yttrium interstitial in hydrogenated SiCN glass, 21 at.% hydrogen, charge state +1, averaged over the lowest-energy site in each cell / r2SCAN meta-GGA (remark: this method missed its lab check; the glass is a bond-switching model; the guest binds to a flaw of the glass in some cells) / shortest interatomic distance from Y 2.12 angstrom